Simulation summary

Y3LuNi16Cd4 (P-43m) by BEEF-vdW => cell volume per atom 14.7 Å³/atom
Sc4FeCu3 (Pmmm) by r²SCAN => cell volume per atom 16.5 Å³/atom
In₄GaAsSb₄ (Imm2) by r²SCAN+D4 => cell volume per atom 32.2 Å³/atom
Y₆Ga₂SeS₁₁ (Cm) by MACE-MPA-0 (machine-learned potential) => cell volume per atom 23.4 Å³/atom
MgSc₂SnSi (Pmc2₁) by r²SCAN => cell volume per atom 21.0 Å³/atom
Hg₈Zn₄Se₆TeS₅ (Cm) by GGA-PBEsol => cell volume per atom 25.7 Å³/atom
La₄PdPSeS (P2/m) by HSE => cell volume per atom 27.4 Å³/atom
Sr₂AlPbBi₄ (Pmma) by MACE-MPA-0 (machine-learned potential) => cell volume per atom 31.6 Å³/atom